## Hf₂Ta₂NbC₅ (R-3m), +1% biaxial strain in the (0001) plane
DFT-PBEsol results
length of lattice vector a: 3.218 Å
unit-cell parameter c: 38.77 Å
density: 12.49 g cm⁻³
mean nearest-neighbor separation: 2.252 Å
minimum first-shell coordination distance d_min of Hf: 2.285 Å
maximum first-shell Hf–neighbour separation r_max: 2.305 Å

## K₂MnFeF₆ (P2₁/m)
PBE+U results
E_f: -2.9 eV per atom

## NbMo₃Se₈ (P-6m2)
rev-vdW-DF2 results
density: 6.726 g cm⁻³
mean nearest-neighbor separation: 2.557 Å
length of lattice vector a: 3.339 Å
unit-cell parameter c: 25.88 Å
average distance from the Nb site to its 6 nearest neighbors: 2.586 Å

## SnSiGe2 (P3m1)
DFT-PBEsol results
length of lattice vector a: 4.115 Å
unit-cell parameter c: 13.53 Å
density: 4.888 g cm⁻³
mean nearest-neighbor separation: 2.473 Å